Formula; Symmetry; Case; Method; Remark; Result
Ge(111) surface with each topmost Ge atom bonded to one H atom; -; etch step (*Ge)GeH2Cl + HCl(g) → *GeH + GeH2Cl2(g) (HCl breaking the last Ge-Ge back bond), 1.25 nm² cell; HSE06-D3(BJ)//r²SCAN+rVV10 with a CCSD(T) cluster correction; r2SCAN+rVV10 missed its lab check on barriers; "forward barrier from the adsorbed state 2.01 eV; transition-state energy relative to the separated reactants 1.79 eV; reverse activation barrier with respect to the adsorbed final state 1.98 eV"
(101)-oriented alpha-cristobalite SiO₂ with a silanol number of 4.9 OH/nm2 (all single silanols); -; "reaction Si-O-H* + SiMe3(NMe2) → Si-O-SiMe3* + HNMe2 (next cycle's ligand exchange; following O-H* + SiCl4 → O-SiCl3* + HCl and then O-SiCl3* + H2O → O-SiCl2(OH)* + HCl and then O-SiCl2(OH)* + H2O → O-SiCl(OH)2* + HCl and then O-SiCl(OH)2* + H2O → O-Si(OH)3* + HCl; the grafted Si is bonded to one O of the surface), 1.63 nm² cell"; r²SCAN+rVV10; -; Si–O interatomic distance for the new bond in the product structure 1.66 Å
the aqueous cleavage of the Si-O bond of Si(CH3)2-O in the ring Si(CH3)2O(SiH2O) (a cluster model of a low-k organosilicate) by HF; -; 3 further explicit waters, etchant at 1 mol/L, associative path; LC-ωPBE-D3(BJ)/SMD//B3LYP-D4; this method missed its lab check; "free energy of the pre-reaction complex with respect to the isolated reactants at 25 °C 25.1 kJ mol⁻¹; Gibbs free energy of the product complex relative to the separated reactants at 25 °C -87.4 kJ mol⁻¹"
molybdenum hemicarbide; Pbcn; Re diffusion by exchange with a vacancy, on Mo's site, paired with a vacancy of Mo, axes a < c < b; RPBE on r²SCAN geometries; the same calculation in r2SCAN missed its lab check; activation energy of diffusion at a fixed vacancy concentration 2.50 eV
amorphous mixed oxide of indium, gallium and zinc in the atomic proportions 3:1:2; -; "In atom (bonded to 5 O and 1 H; to 6 O without the defect; 2.08 Å from the defect) at an O vacancy with one H 3.3 Å away (charge -1; as H on metal; the missing O was bonded to 3 In and 1 Zn; the metals nearest to the vacant site are In at 1.7 Å, In at 2.1 Å, In at 2.5 Å, In at 2.7 Å and Zn at 3.7 Å)"; DFT-r2SCAN; "such values missed their lab check, which had only other elements; a learned potential made the glass; it may ionize in a larger cell; metals trap two of the electrons, and in HSE06 such forms are almost never as stable as charge +1"; "nuclear quadrupole interaction constant C_Q(¹¹⁵In) -174 MHz; EFG asymmetry parameter η 0.89"
a 4-atom Pd cluster on Pt(111); -; lowest flat-lying form; r²SCAN+rVV10; the program warned about an electronic state; "shortest Pd-Pd distance in the cluster 2.72 Å; minimum distance to surface Pt atoms 2.60 Å; cluster net charge from Bader analysis 0.27 e; total Hirshfeld spin moment of the cluster 0.0 μB; cluster adhesion energy referenced to the unrelaxed gas-phase cluster in its supported shape (positive means bound) 9.99 eV"
Ta₄N₅; I4/m; interstitial Ca (Caᵢ) diffusion; RPBE on r²SCAN geometries; not checked against measurements; "migration barrier in all three dimensions 4.87 eV; solution energy at the highest saddle point, relative to bulk Ca 5.60 eV"
reaction MoCp2Cl2* + O* → MoCpCl2* + cyclo[CH(O)CHCHCHCH]* on Mo(110) precovered with 9.1 O per nm²; -; 1.75 nm² cell; rev-vdW-DF2; "this method missed its lab check on clean surfaces' barriers; the barrier may be far too high, as the path may not begin at the reactant's lowest pose; only an estimate, as no saddle converged"; ETS − EIS, with the reactants adsorbed separately as the initial state 0.95 eV
the aqueous cleavage of the Si-H bond of Si-H at a corner of a ten-atom cage cut from silicon and capped with H, as on a (111) face (a cluster model of silicon) by NH2O⁻; -; 3 further explicit waters, etchant at 1 mol/L, associative path; PBE0-D3(BJ)/SMD//B3LYP-D4; "this method missed its lab check; the change with temperature is unreliable"; log10 k (Eyring, per bond, k in s⁻¹, 80 °C, 1 M etchant) -3.7
Rh on Pt's site beside a vacancy of Se in free-standing monolayer 1T-PtSe2; -; -; r²SCAN+rVV10; such values missed their lab check; "(1+/0) donor level above the valence band 0.03 eV; (1+/0) donor level below the conduction band 1.55 eV; (+1/0) charge transition level relative to the vacuum level -5.92 eV; (0/1-) acceptor level above the valence band 0.96 eV; (0/1-) acceptor level below the conduction band 0.61 eV; (0/-1) charge transition level relative to the vacuum level -4.99 eV"
bare Au(111); -; reaction WF6 → WF5* + F* (dissociative adsorption), 1.16 nm² cell; RPBE//r²SCAN+rVV10; "r2SCAN+rVV10 missed its lab check on barriers; a structure isn't fully relaxed"; reverse barrier 0.10 eV
bare anatase TiO2(101); -; reaction MeOH → OMe* + H* (dissociative adsorption), 1.16 nm² cell; HSE06-D3(BJ)//r²SCAN+rVV10; -; "calculated electronic gap of the thin slab model with its surface states prior to the reaction step 4.04 eV; vacuum-referenced highest occupied level of the unreacted slab -8.58 eV; slab LUMO energy relative to vacuum before the reaction step -4.55 eV; calculated gap between the highest occupied and lowest unoccupied levels of the thin slab at the transition state (surface states included) 3.62 eV; calculated E_gap (thin slab, incl. surface states, products adsorbed) 3.75 eV"
reaction Ir(CH2CHCHCH2)Cp(g) + 2/3 O2(g) → Ir(s) + CpH(g) + 5/6 CH2CHCHCH2(g) + 2/3 CO2(g); -; -; r²SCAN+rVV10//rev-vdW-DF2; this method missed its lab check, putting depositions too far uphill; "electronic energy change of the reaction, ΔE -3.19 eV; free energy change of the reaction at 200 °C, 1 bar of each gas -3.95 eV; free energy change of the reaction at 300 °C, 1 bar of each gas -4.10 eV; free energy change of the reaction at 400 °C, 1 bar of each gas -4.25 eV"
perovskite SrHfO₃ with 2 K on the Sr site and 1 O vacancy in 8 formula units; -; lowest arrangement found, stress-free, space group Pm, pseudocubic axes a ≤ b ≤ c; DFT-PBEsol; not checked against measurements; "a 4.080 Å; unit cell parameter b 4.085 Å; lattice parameter c 4.090 Å; cell volume divided by the number of formula units 68.17 Å³; ⟨B–X–B⟩ angle (B = octahedral cation, X = bridging anion) 161.3 deg; max. cell-angle deviation from 90° 0.1 deg"
monoclinic HfO2; P21/c; N on O's site next to N on O's site, in its lowest form at each charge; DFT-HSE06; "the supercell may bias an open shell's anisotropy; not checked against measurements"; "change in defect formation energy at -1.5% volumetric strain under hydrostatic deformation, charge state +3, Fermi level at the VBM 72 meV; change in defect formation energy at +1.5% volumetric strain under hydrostatic deformation, charge state +3, Fermi level at the VBM -126 meV; E_form(ε_biax = -2%) − E_form(ε_biax = 0), (001) plane, q = +3, EF = EV -89 meV; E_form(ε_biax = +2%) − E_form(ε_biax = 0), (001) plane, q = +3, EF = EV -120 meV; formation energy change ΔE_form at the VBM for defect charge +3 (uniaxial stress ∥ [100], -1% strain) -35 meV; formation energy change ΔE_form at the VBM for defect charge +3 (uniaxial stress ∥ [100], +1% strain) 19 meV"
W_Ti in C49-TiSi₂(021) (Si termination, site depth 4.2 Å); -; axes a < c < b; rev-vdW-DF2; "this method missed its lab check on pure metals; the real surface would probably be partly covered by its own adatoms"; "W_Ti defect formation energy with chemical potentials from solid W and solid Ti 1.44 eV; ΔE_seg (this site minus the equivalent site at 4.5 Å depth) -0.11 eV"
a free-standing (10-10) film of 10 cation layers cut from α (corundum, R-3c) Ga2O3; -; indexed on a 5.0 × 5.0 × 13.4 Å cell, with 3 H2O taken up on each face per 67 Å² cell; r²SCAN on r²SCAN+rVV10 geometries; the same calculation in r2SCAN+rVV10 missed its lab check; "surface energy γ (mean of both faces, relative to the crystal and free H2O at 0 K) 0.52 J m-2; energy of adsorption on the initially bare film, per H₂O (negative when energetically favoured) -1.743 eV"
bare Rh(111); -; ordered monolayer of the alkyne C14H26 (R-C≡CH → RCC* + ½ H2, R = dodecyl), 5.36 molecules per nm², 1 per cell; r²SCAN+rVV10 on rev-vdW-DF2 geometries; not checked against measurements; "monolayer formation energy per molecule from the uncoated substrate and the vapor (negative values favorable) -3.02 eV; Φ_bare 5.25 eV"
monoclinic zirconium(IV) oxide; -; interstitial Ni atom, charge +2, no free-carrier scattering, averaged over directions; HSE06 (partly with r²SCAN force constants) + T-matrix and Boltzmann transport; "the same calculation in r2SCAN missed its lab check on dopants that give free carriers; the defect's scattering is probably a little low; the host's anharmonic force constants fit less well than usual"; "lattice contribution to the thermal conductivity at 300 K with 1 × 10¹⁷ defects per cm³ 10.6 W/mK; lattice component of the thermal conductivity at 300 K with 1 × 10¹⁸ defects per cm³ 10.6 W/mK; phonon thermal conductivity at 300 K and a defect density of 1 × 10¹⁹ cm⁻³ 10.5 W/mK; lattice thermal conductivity at 300 K for a defect concentration of 1 × 10²⁰ cm⁻³ 9.39 W/mK; κph (T = 300 K, n_def = 1 × 10²¹ cm⁻³) 5.80 W/mK"
initially clean Cu(111) with 1.5 O atoms added per nm²; -; recoil ejection of O from the surface, kick along the outward normal to the O atom, which has 3 O-Cu bonds to the surface and is outermost, 0.66 nm² cell at 0 K, one trajectory after a recoil of 5.02 eV; r²SCAN molecular dynamics; may be off, as the trajectory didn't conserve energy well; "normal kinetic energy of the O atom at 7.23 fs 3.75 eV; normal kinetic energy of the O atom at 16.52 fs 1.80 eV; normal kinetic energy of the O atom at 30.03 fs 0.88 eV; normal kinetic energy of the O atom at 47.73 fs 0.43 eV; normal kinetic energy of the O atom at 71.73 fs 0.19 eV"
breakdown of Hf(NH₂)I already adsorbed on Hf/N-terminated HfN(100) into HfI* and NH₂*; -; -; harmonic transition-state theory on optB88-vdW//rev-vdW-DF2; the same calculation in rev-vdW-DF2 missed its lab check on barriers; "lg(k_fwd/s⁻¹) at 200 °C -3.4; lg(k_fwd/s⁻¹) at 300 °C -0.6; lg(k_fwd/s⁻¹) at 400 °C 1.4; log10 kb (s⁻¹ per site, unit coverages) at 300 °C 11.5"
bare amorphous InGaZnO4; -; "N atom (in C2H6N; bonded to 2 C, and to Ga of the surface) of the adsorbed product of the step Hf(NMe2)3* → Hf(NMe2)2* + NMe2* (earlier: Hf(NMe2)4 dissociates at its bond to NMe2), coverage 0.86 per nm²"; PBEsol ΔSCF on r²SCAN+rVV10 geometries; "not checked against measurements; one small patch, and a learned potential made the glass; the product may have lower forms"; N 1s core-electron binding energy shift (ΔCEBE) relative to N coordinated by 2 C and one Hf in the free TDMAH molecule 0.49 eV
2H-WS2; P63/mmc; interstitial Ta; DFT-HSE06; "a lower state may be missing; spin-orbit coupling matters here, and is left out; less sure for a partly filled d or f shell; a charge may not be stable; this method missed its lab check"; (0/1-) acceptor level below the conduction band 0.09 eV
the gas-phase protolysis Si(OCH3)4 + HI → SiI(OCH3)3 + CH3OH; -; -; transition-state theory with Eckart tunneling on ωB97M-V//ωB97X-D3(BJ); this method missed its lab check on rates; "base-10 logarithm of the limiting high-pressure rate constant k∞ in cm³ molecule⁻¹ s⁻¹ at 100 °C -25.8; base-10 logarithm of the limiting high-pressure rate constant k∞ in cm³ molecule⁻¹ s⁻¹ at 200 °C -23.2; base-10 logarithm of the limiting high-pressure rate constant k∞ in cm³ molecule⁻¹ s⁻¹ at 300 °C -21.5; base-10 logarithm of the limiting high-pressure rate constant k∞ in cm³ molecule⁻¹ s⁻¹ at 400 °C -20.3"